First-principles data

An O atom (bonded to 2 In and 2 Zn at 1.99 to 2.17 Å) in amorphous In-Zn oxide (In:Zn = 2:1) (defect-free, quenched sample 6) was studied in r2SCAN with semicore states (remark: such values missed their lab check; a learned potential made the glass), where its quadrupole coupling C_Q of ¹⁷O equals -2.14 MHz. Within HSE06 on r2SCAN geometries, an O atom (bonded to 1 Ga and 3 Zn; 3.15 Å from the defect) at an O vacancy holding one H (charge -1; as H on metal; the missing O was bonded to 1 Ga and 2 Zn; nearest metals Zn at 1.3 Å, Zn at 2.0 Å, Ga at 2.7 Å, Ga at 3.2 Å and Ga at 3.4 Å) in amorphous Ga-Zn oxide (Ga:Zn = 1:2) (remark: such values missed their lab check; a learned potential made the glass; metals trap two of the electrons, and in HSE06 such forms are almost never as stable as charge +1) is found to have a quadrupole coupling C_Q of ¹⁷O of -3.97 MHz. Within LAK on r2SCAN geometries, an O atom (bonded to 2 Ga and 1 Zn; 2.12 Å from the defect) at interstitial H (charge +1; as a hydroxyl; nearest metals Zn at 2.4 Å, Ga at 2.4 Å, Ga at 2.5 Å, Zn at 2.6 Å and Ga at 2.7 Å) in amorphous gallium zinc oxide with an atomic Ga:Zn ratio of 2:1 (remark: such values missed their lab check; a learned potential made the glass) is found to have a quadrupole coupling C_Q of ¹⁷O of 4.37 MHz. An O atom (bonded to 2 Ga and 1 Zn; 2.93 Å from the defect) at an O vacancy holding two H (charge +2; as one H on metal and a hydroxyl; the missing O was bonded to 3 Ga; nearest metals Ga at 1.5 Å, Zn at 2.9 Å, Ga at 3.0 Å, Ga at 3.0 Å and Ga at 3.0 Å) in amorphous indium gallium zinc oxide with an atomic ratio of In:Ga:Zn = 1:4:1 was studied in r²SCAN (remark: such values missed their lab check; a learned potential made the glass; includes a lasting rearrangement of the glass), where its quadrupole coupling C_Q of ¹⁷O equals 4.84 MHz and its field-gradient asymmetry η equals 0.36. Within HSE06 on r2SCAN geometries, an O atom (neighbours In at 2.15 Å (which has 5 O), In at 2.16 Å (5 O), In at 2.27 Å (4 O), In at 2.33 Å (6 O); 2.94 Å from the defect) at an O vacancy (charge 0; the missing O was bonded to 3 In; nearest metals In at 1.9 Å, In at 2.0 Å, In at 2.3 Å, In at 2.5 Å and In at 3.4 Å) in a-In2O3 (remark: such values missed their lab check; a learned potential made the glass; it may ionize in a larger cell; includes a lasting rearrangement of the glass) is found to have a quadrupole coupling C_Q of ¹⁷O of -2.07 MHz and a field-gradient asymmetry η of 0.15. Within LAK on r2SCAN geometries, an O atom (bonded to 1 In and 2 Ga; 3.22 Å from the defect) at an O vacancy with one H 2.1 Å away (charge -1; as H on metal; the missing O was bonded to 1 In and 2 Ga; the metals nearest to the vacant site are Ga at 1.6 Å, Ga at 1.6 Å, In at 2.3 Å, Ga at 3.5 Å and Ga at 3.8 Å) in amorphous indium gallium zinc oxide with an atomic ratio of In:Ga:Zn = 2:3:1 (remark: such values missed their lab check; a learned potential made the glass; metals trap two of the electrons, and in HSE06 such forms are almost never as stable as charge +1) is found to have a quadrupole coupling C_Q of ¹⁷O of 5.85 MHz. Within HSE06 on r2SCAN geometries, an O atom (bonded to 4 Zn; 2.88 Å from the defect) at an O vacancy with one H 2.3 Å away (charge -1; as H on metal; the missing O was bonded to 1 In and 4 Zn; the metals nearest to the vacant site are Zn at 1.5 Å, Zn at 1.7 Å, Zn at 2.0 Å, Zn at 2.4 Å and In at 2.4 Å) in amorphous indium zinc oxide with an atomic In:Zn ratio of 1:5 (remark: such values missed their lab check; a learned potential made the glass; it may ionize in a larger cell; metals trap two of the electrons, and in HSE06 such forms are almost never as stable as charge +1) is found to have a quadrupole coupling C_Q of ¹⁷O of 2.45 MHz. An O atom (bonded to 2 In and 1 Ga; 2.67 Å from the defect) at interstitial H (charge -1; as H on metal; nearest metals In at 1.8 Å, In at 2.2 Å, In at 2.5 Å, Ga at 3.0 Å and Ga at 3.2 Å) in amorphous indium gallium oxide with an atomic In:Ga ratio of 1:1 was studied in HSE06 on r2SCAN geometries (remark: such values missed their lab check; a learned potential made the glass; usually not the lowest form at this charge), where its quadrupole coupling C_Q of ¹⁷O equals 5.07 MHz.